| Formula | Symmetry | System | Functional | Result |
|---|---|---|---|---|
| (001)-oriented monoclinic F<sub>2</sub>O<sub>4</sub>Pb<sub>2</sub>S surface | C2/c, monoclinic | film thickness 16.4 Å | hybrid DFT (HSE06) | calculated bandgap 5.10 eV |
| tetragonal Mg-Pd-Ga compound MgPd<sub>2</sub>Ga | P4/mmm, tetragonal | neutral hydrogen interstitial defect, periodic cell with 32 atoms | DFT (PBEsol) | density of states N(E) averaged over approximately E<sub>F</sub> ± 0.4 eV 0.347 states/eV per atom |